Calculated properties

With DFT-PBEsol, we obtain for CdSnPAs [R3m] a lowest Γ-point phonon frequency excluding acoustic modes (imaginary reported as negative) of 41.18 1/cm.

Calculations on In2GaSb3 [P3m1] with DFT-PBEsol yield a lowest Γ-point phonon frequency excluding acoustic modes (imaginary reported as negative) of 32.16 1/cm.

With DFT-PBE, we obtain for Ta₂AsP [Imm2, #44] a lowest Γ-point phonon frequency excluding acoustic modes (imaginary reported as negative) of 126.4 1/cm.

Calculations on Na3Ag2Cl5 [Immm] with PET-OMat-S (machine-learned potential) yield a lowest Γ-point phonon frequency excluding acoustic modes (imaginary reported as negative) of 34.93 1/cm.

With MACE-MPA-0 (machine-learned potential), we obtain for VWN₂ [Imm2, #44] a lowest Γ-point phonon frequency excluding acoustic modes (imaginary reported as negative) of 161.6 1/cm.

With PET-OMAD-S (machine-learned potential), we obtain for Sc5AlN6 [C2/m] a lowest Γ-point phonon frequency excluding acoustic modes (imaginary reported as negative) of 165.6 1/cm.

With PET-OMat-S (machine-learned potential), we obtain for Nb₂VCN₂ [I4/mmm, #139] a lowest Γ-point phonon frequency excluding acoustic modes (imaginary reported as negative) of 59.86 1/cm.

Calculations on InCu₃O₂ [R3̄m, #166] with SevenNet-0 (machine-learned potential) (remark: doubtful: it relaxed to a cell whose proportions differ from the given one's by over 8%) yield a lowest Γ-point phonon frequency excluding acoustic modes (imaginary reported as negative) of 81.50 1/cm.

With PET-OMat-S (machine-learned potential), we obtain for LiMgPdHg [F-43m] a lowest Γ-point phonon frequency excluding acoustic modes (imaginary reported as negative) of 112.3 1/cm.

With DFT-PBEsol, we obtain for NbWSi4 [C2/m] a lowest Γ-point phonon frequency excluding acoustic modes (imaginary reported as negative) of 171.2 1/cm.

Calculations on In₅NAs₄ [R3m, #160] with PET-MAD-S 1.6 (machine-learned potential) yield a lowest Γ-point phonon frequency excluding acoustic modes (imaginary reported as negative) of 31.86 1/cm.

Calculations on Pd₂Co₃NiO₆ [C2/m, #12] with PET-OMat-S (machine-learned potential) yield a lowest Γ-point phonon frequency excluding acoustic modes (imaginary reported as negative) of 105.2 1/cm.